Calculated properties

formula & symmetry & system & theory & remark & result \\
\hline
trigonal Mg3SSeTe & P3m1 & (11-20) facet, slab thickness = 4.2 Å & r²SCAN & doubtful: it includes the strain energy of another functional's geometry & surface energy 0.4 J/m² \\
monoclinic In$_{3}$Ga$_{3}$P$_{5}$Sb & Pm, No. 6 & - & HSE03 & - & calculated band gap 0.6 eV \\
tetragonal Ge$_{2}$CO$_{2}$ & I-4m2, No. 119 & - & r²SCAN+D3(BJ) & - & formation energy -0.8 eV per atom \\
FeB-type TiSi & Pnma & (100) surface, 9.6 Å film & PBE & - & density of states within about 0.2 eV of the Fermi level 0.538 states/eV per atom \\
CdI2-type magnesium diiodide & - & isolated sheet, 3L & r²SCAN+D3(BJ) & - & mean distance to the nearest neighbour 2.919 Å; height between the outermost atoms 17.16 Å; mean spacing of the layers 6.913 Å \\
2H-tungsten(IV) telluride & - & isolated sheet, 3L & HSE06@PBE & - & electron affinity 3.4 eV \\
tetragonal ordered Sc$_{0.5}$In$_{0.5}$N & I4$_{1}$/amd, No. 141 & (001) surface plane, 4.5 Å slab & WC & doubtful: the gap is so narrow that the bands may be crossed or inverted & calculated smallest direct gap 0.614 eV \\
orthorhombic ordered Sc$_{0.6}$In$_{0.4}$N & Immm, No. 71 & (010) surface plane, 6.8 Å slab & PBEsol & - & surface energy 1.1 J/m² \\
ordered W$_{0.5}$Mo$_{0.5}$Se$_{2}$ & - & Sb$_{Se}$ center (next to 2 Mo and 1 W) in a sheet, 1/24 substitution & MACE-MPA-0 (machine-learned potential) & - & substitution energy 1.6 eV \\
Sr2LaRuO6 & R-3 & - & PBEsol & not the ground state & lattice constant a 5.996 Å; lattice constant c 13.97 Å \\
rhombohedral zinc germanium dinitride & R3m, No. 160 & - & PET-MAD-S 1.6 (machine-learned potential) & - & formation energy -0.2 eV per atom \\
hexagonal La$_{3}$AgGeS$_{7}$ & P6$_{3}$, No. 173 & neutral Ag$_{S}$ center (site 2 of 3), 24 atoms per supercell, pure elements as reference & revPBE+D3(BJ) & - & formation energy 4.4 eV \\
tetragonal Pb$_{2}$CGe & P-4m2, No. 115 & P$_{Ge}$ center, 25% P doping & rSCAN & - & density of states within about 0.4 eV of the Fermi level 0.262 states/eV per atom \\
TiMoN2 & P-3m1 & (10-10) surface, 9.8 Å film & PBEsol & - & mean distance to the nearest neighbour 2.073 Å; distance between the film's outermost nuclei 8.586 Å; shortest distance between two atoms 1.965 Å \\
rhombohedral ZnAl & R-3m, No. 166 & (11-20) surface plane, 7.2 Å slab & WC & - & work function 3.7 eV \\
diantimony triselenide & - & isolated sheet & WC & - & ionization potential 5.3 eV \\
monoclinic Hf$_{2}$ZrTi$_{2}$N$_{5}$ & C2/m, No. 12 & Nb$_{Ti}$ center, 1/6 substitution & PET-MAD-S 1.6 (machine-learned potential) & - & substitution energy 1.5 eV \\
rock-salt titanium(III) nitride & Fm-3m, No. 225 & (110) surface plane, 17.8 Å slab & MACE-MPA-0 (machine-learned potential) & - & surface energy 2.6 J/m² \\
cubic Sr$_{2}$TiNbO$_{6}$ & Fm-3m, No. 225 & neutral V$_{Sr}$ center, 30-atom supercell & PBE & - & density of states within about 0.4 eV of the Fermi level 0.131 states/eV per atom \\
monoclinic ordered Ga$_{0.75}$Al$_{0.25}$Sb & Cm, No. 8 & (010) surface plane, 4.3 Å slab & PBEsol & - & electron affinity 3.9 eV \\
trigonal CaSiGe & P3m1, No. 156 & - & PBEsol & - & density of states within about 0.4 eV of the Fermi level 0.154 states/eV per atom \\
trigonal ordered In$_{0.5}$Ga$_{0.5}$S & P-3m1, No. 164 & isolated sheet, 3L & r²SCAN+rVV10 & doubtful & electron affinity 4.1 eV \\
hexagonal MoSeTe & P6$_{3}$mc, No. 186 & isolated sheet, 1L & PET-OMAD-S+D3(BJ) (machine-learned potential) & - & cleavage energy 1.0 J/m² \\
trigonal ordered GaP$_{0.5}$As$_{0.5}$ & P3m1, No. 156 & (11-20) surface plane, 7.8 Å slab & PET-OMAD-S (machine-learned potential) & - & surface energy 0.7 J/m² \\